Ge/AlxGa1−xAs (x = 0.6875) interface on GaAs(110); HSE06 with spin–orbit coupling (remark: this method failed a lab check: barrier for electrons); electron barrier from the first layer into the second: 0.195 eV
hexagonal GaS(0001)/orthorhombic Na2PtO2(001) heterojunction; r2SCAN+rVV10 with HSE06 band edges; valence offset (film less substrate): -1.28 eV; conduction offset (film less substrate): -2.19 eV
P4/nmm NdSF(001) on Fd-3m Ge(100); r2SCAN+rVV10; shortest distance across: 2.50 Å; interface dipole: -0.223 eV
body-centered cubic Li(110) on a monoclinic TaSe3(001) substrate; r2SCAN+rVV10; work of separation: 1.83 J/m²; shortest distance across: 2.46 Å; contact potential: -2.37 eV
Cmcm NiB(010) on Fm-3m TaN(100); r2SCAN+rVV10; work of separation: 2.42 J/m²; shortest distance across: 2.44 Å; contact potential: 2.05 eV
face-centered cubic Al(111) on an A15 Nb3Au(110) substrate, coincidence cell 4; r2SCAN+rVV10; work of separation: 3.89 J/m²; shortest distance across: 2.47 Å; contact potential: -0.270 eV
hexagonal Mg(10-11) on a tetragonal Sn(100) substrate; r2SCAN+rVV10; work of separation: 1.39 J/m²; shortest distance across: 2.96 Å; contact potential: -0.233 eV
ScHfZr (Cmcm); r²SCAN; theoretical band gap: 0.0 eV